DFT results

YAu6Zn6 [P6/mmm]
functional: r²SCAN
electronic density of states at the Fermi level N(EF): 0.24 per eV per atom

ZrMn2Si2 [I4/mmm]
functional: r²SCAN
electronic density of states at the Fermi level N(EF): 0.41 per eV per atom

BaRh2Cu3 [Cmcm]
functional: r²SCAN
electronic density of states at the Fermi level N(EF): 0.48 per eV per atom

ZrWMo [Imma]
functional: r²SCAN
electronic density of states at the Fermi level N(EF): 0.46 per eV per atom

BaPdAuGa2 [P4/nmm]
functional: r²SCAN
electronic density of states at the Fermi level N(EF): 0.42 per eV per atom

Na3Pt4Ge4 [I-43m]
functional: r²SCAN
electronic density of states at the Fermi level N(EF): 0.26 per eV per atom

CoGaGe [P4/nmm]
functional: r²SCAN
electronic density of states at the Fermi level N(EF): 0.30 per eV per atom

Ca4ZnAl3 [Pmm2]
functional: r²SCAN
electronic density of states at the Fermi level N(EF): 0.49 per eV per atom